DFT results

r²SCAN run on AlLaO6ScY in R3 finished: hole conductivity effective mass (directional harmonic mean) = 1.824 m_e
PBEsol run on C6Si5Sn in P-4m2 (remark: doubtful) finished: hole conductivity effective mass (directional harmonic mean) = 0.569 m_e
MS2 run on Sr3WO6 (tristrontium tungstate) in C2/m, under biaxial strain of +1% in the (010) plane finished: hole conductivity effective mass (directional harmonic mean) = 2.537 m_e
PBEsol run on Al2RuTi in F-43m finished: hole conductivity effective mass (directional harmonic mean) = 0.611 m_e
MS1 run on Mg6O8Ti in Fm-3m, uniaxially strained by +1% along [001] finished: hole conductivity effective mass (directional harmonic mean) = 1.996 m_e
PBEsol+D3 run on C6H18N8O6Se2 in P-1 (remark: doubtful) finished: hole conductivity effective mass (directional harmonic mean) = 9.257 m_e
MS-PBEl run on La2YBiO4Te2 in Amm2 finished: hole conductivity effective mass (directional harmonic mean) = 0.508 m_e
mBJ run on Pb4Sn2S3Se3 in Cm finished: hole conductivity effective mass (directional harmonic mean) = 0.209 m_e
PBEsol run on Ca2N3Nb in C2/c finished: hole conductivity effective mass (directional harmonic mean) = 1.988 m_e
LMBJ run on KTaO3 (potassium metatantalate) in Pm-3m, under biaxial strain of +1% in the (110) plane (remark: doubtful) finished: hole conductivity effective mass (directional harmonic mean) = 1.786 m_e
r²SCAN run on Li5NaS6 in R32 finished: hole conductivity effective mass (directional harmonic mean) = 0.761 m_e
r²SCAN run on Cu2ZnSiS3Te in Amm2, Cm order with 42% unlike pairs finished: hole conductivity effective mass (directional harmonic mean) = 0.806 m_e
r²SCAN run on BaGe3Te4 in Pm, under biaxial strain of -0.75% in the (100) plane finished: hole conductivity effective mass (directional harmonic mean) = 0.336 m_e, strain energy = 0.396 meV/atom, direction-averaged in-plane stress σip (positive for tension) = -0.251 GPa
r2SCAN+D3(BJ)-ATM+SOC run on C10H14O4Pt in P-1, under an applied pressure of 2 GPa (remark: doubtful) finished: hole conductivity effective mass (directional harmonic mean) = 1.900 m_e
TASK run on Al4Te3Se3 in Cm finished: hole conductivity effective mass (directional harmonic mean) = 0.710 m_e
r2SCAN+D3(BJ) run on S (elemental sulfur) in P3221, under biaxial strain of +3% in the (11-20) plane finished: hole conductivity effective mass (directional harmonic mean) = 1.329 m_e, strain energy = 10.28 meV/atom, direction-averaged in-plane stress σip (positive for tension) = 2.312 GPa
OFR2 run on Al2BiLuO6 in P4/mmm (remark: doubtful) finished: hole conductivity effective mass (directional harmonic mean) = 1.016 m_e
PBEsol run on I6Na2RbTl3 in C2/m finished: hole conductivity effective mass (directional harmonic mean) = 0.781 m_e
mBJ run on In4O8Si in C2/m, lattice fixed to that of Y4SiO8 (remark: doubtful) finished: hole conductivity effective mass (directional harmonic mean) = 5.451 m_e
PBEsol run on AlCu2InO4 in R-3m (remark: doubtful: two programs disagree under PBEsol) finished: hole conductivity effective mass (directional harmonic mean) = 2.230 m_e
LDA run on TiCl2 (titanium(II) chloride) in Fmm2, (010) plane strained biaxially by +1%, remaining dimensions unchanged finished: hole conductivity effective mass (directional harmonic mean) = 1.216 m_e, strain energy = 1.743 meV/atom, direction-averaged in-plane stress σip (positive for tension) = 1.878 GPa
r²SCAN run on CaCuInS3 in Cmcm (remark: doubtful) finished: hole conductivity effective mass (directional harmonic mean) = 1.712 m_e
PBEsol run on CaPb2SnTe3S in Pm finished: hole conductivity effective mass (directional harmonic mean) = 0.116 m_e
AM05 run on Pb4MgS3Se2 in I4mm finished: hole conductivity effective mass (directional harmonic mean) = 0.264 m_e
r2SCAN+D3(BJ) run on C16H8Se3 in P212121 finished: hole conductivity effective mass (directional harmonic mean) = 3.816 m_e
SCAN run on Cl2CrF in Immm, under biaxial strain of +2% in the (001) plane finished: hole conductivity effective mass (directional harmonic mean) = 1.946 m_e, largest local spin magnetic moment μ_spin = 2.888 μ_B
PBEsol run on NbO12Rb4Ta3 in Im-3m (remark: doubtful) finished: hole conductivity effective mass (directional harmonic mean) = 1.406 m_e
PBEsol run on AlCOY in R-3m, under uniaxial strain of -2.4% in the [11-20] direction, other dimensions fixed finished: hole conductivity effective mass (directional harmonic mean) = 0.425 m_e, strain energy = 7.908 meV/atom, uniaxial tensile stress (negative in compression) = -7.999 GPa
r²SCAN run on LaSe4V in I41/a finished: hole conductivity effective mass (directional harmonic mean) = 1.268 m_e, Hill-averaged shear modulus GH = 13.94 GPa, modulus of elasticity (Hill average) = 38.58 GPa, elastic constant C11 = 78.44 GPa, elastic constant C12 = 46.48 GPa
r²SCAN run on OSe3Te in P1, uniaxially strained by +4.5% along [010] (remark: doubtful: the cells may differ in a second way, such as a distortion that only some of them made, so their differences needn't come from the stated change) finished: hole conductivity effective mass (directional harmonic mean) = 1.322 m_e, uniaxial tensile stress (negative in compression) = 0.596 GPa
rVV10 run on C6F4I2 in P21/c finished: hole conductivity effective mass (directional harmonic mean) = 1.630 m_e
GLLB-SC run on InS in Pnnm, +3% uniaxial strain along [100] (remark: doubtful) finished: hole conductivity effective mass (directional harmonic mean) = 0.740 m_e